Computed values

1. cubic In<sub>2</sub>HfBr<sub>6</sub> (Fm-3m, cubic): r2SCAN meta-GGA net spin moment 0.00 μ_B/atom
2. TlAl3Mo3O11 (P63mc): HSE06 hybrid DFT calculated smallest direct gap 1.97 eV, calculated E<sub>g</sub>^SOC 1.85 eV
3. (010)-oriented orthorhombic Ba<sub>2</sub>(PO<sub>4</sub>)Br surface (Pbcm, orthorhombic): DD-RSH-CAM, as a correction to r2SCAN+rVV10 IP (DD-RSH-CAM) 7.99 eV, depth of the DD-RSH-CAM conduction band minimum below the vacuum level 0.46 eV
4. (110)-oriented tetragonal Zr<sub>4</sub>CN surface (I4<sub>1</sub>md, tetragonal): r2SCAN meta-GGA work function φ 3.14 eV